crystal & space group & case & theory & result \\
\hline
tetragonal LaY$_2$Li$_3$ & P4/mmm & - & DFT (PBEsol) & volume per atom 25.8 Å^3/atom \\
cubic CaPtP & P2$_1$3 & neutral O interstitial defect, 24-atom cell, from the pure elements & MACE-MPA-0 (machine-learned potential) & formation enthalpy -3.25 eV \\